{"formula": "Ge(100)-(2×1), OH + H on every dimer, non-alternating (all OH on the same side of the dimer row)", "case": "reaction O-H* + Hf(NEtMe)4 → O-Hf(NEtMe)3* + HNEtMe (first ligand exchange), 1.28 nm² simulation cell", "xc": "rev-vdW-DF2//r2SCAN+rVV10", "remark": "not checked against measurements", "E_rxn (separated products vs. separated reactants) [eV]": -1.54, "energy of reaction from isolated reactants to isolated products, at the best site identified [eV]": -1.54, "E(adsorbed products) − E(separated reactants), before desorption [eV]": -2.01, "product desorption energy [eV]": 0.48}
{"formula": "Ta2Si", "sg": "I4/mcm", "case": "exchange of a host Ta atom with a neighboring Ta vacancy, jump vector (-0.17, 0.17, 0.5) in fractional coordinates, jump length 2.94 Å", "xc": "RPBE + a wind-force scattering model", "remark": "the same calculation in r2SCAN missed its lab check; the calculated sign isn't robust; its sign is often wrong in transition metals", "wind effective charge–resistivity product K for current along the hop direction (negative if the atom is pushed with the electrons) [uOhm cm]": 8}
{"formula": "amorphous Al2O3 with 7.2 OH per nm²", "case": "reaction C3H4F3S* + H* → CF3C2H4SH at a full inhibitor layer of CF3C2H4SH (bound by CF3C2H4SH + OH* → C3H4SF3* + H2O; 2.7 per nm²), 1.11 nm² cell", "xc": "transition-state theory on rev-vdW-DF2//r2SCAN+rVV10", "remark": "r2SCAN+rVV10 missed its lab check on layers' densities and losses; one patch of a glass that a learned potential made; the slab has a lower form", "forward Arrhenius activation energy at 250 °C [eV]": 0.09, "base-10 logarithm of the forward rate constant in s⁻¹ at 250 °C": 12.1, "Arrhenius desorption energy E_des of the gaseous product, T = 250 °C [eV]": 0.85, "log10[k_des(product) (s⁻¹)] at 250 °C": 10.3}
{"formula": "gas-phase reaction SiHMe(OEt)2 + HF → SiHF(OEt)2 + CH4", "xc": "r2SCAN-D4//PBE0-D3(BJ)", "remark": "not checked against measurements; the barrier from the reactants' complex may be much higher", "single-step enthalpy of the transition state relative to separated reactants at 298 K [kJ mol⁻¹]": 108.1}
{"formula": "gas-phase reaction AlMe2(OEt) → AlMe2(OH) + C2H4", "xc": "PBE0-D3(BJ)", "remark": "not checked against measurements", "enthalpy of activation, ΔH‡, at T = 298 K for one step [kJ mol⁻¹]": 264.3, "entropy of activation at 298 K and 1 bar (one step) [J/(mol K)]": 3}
{"formula": "SnTa3S6", "sg": "P63/mcm", "case": "r2SCAN structure", "xc": "LAK + Boltzmann transport with a constant mean free path", "remark": "not checked against measurements", "three-axis-averaged transverse orbital Δρ/ρ(0) at Bℓ = 100 T nm (ℓ the mean free path) [%]": 2.6, "three-axis-averaged transverse orbital Δρ/ρ(0) at Bℓ = 1000 T nm (ℓ the mean free path) [%]": 53, "longitudinal orbital MR ratio [ρ(B) − ρ(0)]/ρ(0) at Bℓ = 100 T nm, three-axis mean [%]": 0.054, "longitudinal orbital MR ratio [ρ(B) − ρ(0)]/ρ(0) at Bℓ = 1000 T nm, three-axis mean [%]": 0.36}
{"formula": "H-covered Si(001)-(2×1) having one Sb atom as the nearest non-bonded neighbour of the reaction site among equivalent top-layer sites", "case": "reaction H* + H* → H2(g) (recombinative desorption) at neighbouring atoms of two dimers in one row (Si-H and Si-H), Sb left uncapped by H, simulation cell 2.36 nm² in area", "xc": "r2SCAN+rVV10", "transition-state interatomic distance of the H–H bond made in the reaction [Å]": 0.80, "R(Si-H) in the transition-state geometry, shorter of the two bonds broken [Å]": 2.27, "R(Si-H) in the transition-state geometry, longer of the two bonds broken [Å]": 2.28, "lower bound on ν_imag at the transition state [cm⁻¹]": 338}
{"formula": "short-circuited Au(111)/wurtzite GaN(0001)/Au(111) capacitor", "case": "t_FE = 8 cation layers, Au (FCC) strained to match the FE, single domain, abrupt metal/FE interfaces", "xc": "r2SCAN+rVV10", "remark": "this method missed its lab check; includes any change in the interface's bonding", "n-type SBH difference between polarization states (away from minus toward the electrode) [eV]": 0.81, "change in electron barrier height on polarisation reversal (away from the electrode minus towards it, rescaled to a thick film) [eV]": 0.84, "effective screening length λ_eff [Å]": 0.028}
{"formula": "polar Pca2₁ phase of HfO2 with 6.25 cat.% Sc and compensating vacancies on 1.56% of O sites", "case": "(001) layer strained biaxially by +3%, random alloy modelled by a single Hf30Sc2O63 SQS, no domain walls, long axis as 1 and polarization direction as 3, fluorite taken as the nonpolar reference", "xc": "DFT-r2SCAN", "remark": "not checked against measurements", "effective piezoelectric coefficient d33,f of a clamped film along the film normal [pm/V]": -8.30}
{"formula": "gas-phase dissociation AlBr3(PMe3) → AlBr3 + PMe3", "xc": "B2GP-PLYP-D3(BJ)//ωB97X-D3(BJ)", "remark": "not checked against measurements", "energy required to break the bond at T = 0 K [eV]": 1.69}
{"formula": "bare Mo(110)", "case": "inhibitor layer of benzoic acid (bound by PhCOOH → C7H5O2* + ½ H2), 1.54 nm² cell, 0.7 molecules per nm²", "xc": "r2SCAN+rVV10", "θ_vdW": 0.29, "diameter of the largest opening between the molecules [Å]": 7.4, "average height of each molecule's highest atom above the surface [Å]": 2.8}
{"formula": "F substituted for one Ta atom 0.6 Å beneath the N-terminated (10-11) surface of ε-TaN", "case": "fluorine relaxes away from the ideal site", "xc": "rev-vdW-DF2", "remark": "this method missed its lab check on pure metals; metastable, as the impurity lies over 1 eV lower away from the site", "substitution energy of F for Ta (F referenced to gas-phase HF minus ½ H2, Ta to solid Ta) [eV]": 0.35}
{"formula": "Cu/Au(111) (single adatom)", "xc": "transition-state theory on RPBE with r2SCAN+rVV10's prefactor", "remark": "the same calculation in r2SCAN+rVV10 missed its lab check on barriers; only a scale, as the barrier is under 3 kT", "surface-diffusion hop rate per path, lowest-barrier direction, 250 °C [s⁻¹]": 2.7e+11, "surface-diffusion hop rate per path, lowest-barrier direction, 400 °C [s⁻¹]": 4.5e+11}
{"formula": "methyl-functionalized amorphous SiO2 (model of SiOCH) with 2.8 Si-CH3/nm² and 1.4 OH/nm²", "case": "reaction OctSH → C8H17S* + H* (by S-H scission, opening one of the surface's Si-O bonds; OctSH = 1-octanethiol), A = 2.90 nm², P = 10 Pa", "xc": "transition-state theory on optB88-vdW//r2SCAN+rVV10", "remark": "r2SCAN+rVV10 missed its lab check on sticking probabilities; one patch of a glass that a learned potential made; the product can fall back, so it assumes a further step that takes 1 s; the slab may have a lower form", "log10 of the net rate per site in s⁻¹ at 150 °C, for this reaction in the absence of competing ones": -8.9, "log10 of the net rate per site in s⁻¹ at 250 °C, for this reaction in the absence of competing ones": -10.2, "log10 of the net rate per site in s⁻¹ at 350 °C, for this reaction in the absence of competing ones": -11.0, "log10 of the net rate per site in s⁻¹ at 450 °C, for this reaction in the absence of competing ones": -11.6}
{"formula": "B-doped wurtzite AlN with B on 25% of cation sites", "case": "cell and ions relaxed to zero stress, single Al36B12N48 SQS cell", "xc": "r2SCAN+rVV10", "mean in-plane Born effective charge of Al (plane normal to c) [e]": 2.55, "mean transverse (Born) effective charge Z*_T of Al for displacement and polarization along c [e]": 2.75, "mean in-plane Born effective charge of B (plane normal to c) [e]": 2.31, "mean transverse (Born) effective charge Z*_T of B for displacement and polarization along c [e]": 2.24, "mean in-plane Born effective charge of N (plane normal to c) [e]": -2.49, "mean transverse (Born) effective charge Z*_T of N for displacement and polarization along c [e]": -2.62}
{"formula": "SiC", "sg": "P6_3mc", "case": "4H phase, compressed in the [0001] direction, lateral and shear stresses relaxed", "xc": "DFT-r2SCAN", "[2-1-10] lateral strain at a longitudinal compressive strain of 0.8% [%]": 0.1, "[2-1-10] lateral strain at a longitudinal compressive strain of 2% [%]": 0.2, "[2-1-10] lateral strain at a longitudinal compressive strain of 4% [%]": 0.4, "[2-1-10] lateral strain at a longitudinal compressive strain of 6% [%]": 0.6, "[2-1-10] lateral strain at a longitudinal compressive strain of 8% [%]": 0.9, "[2-1-10] lateral strain at a longitudinal compressive strain of 10% [%]": 1.3}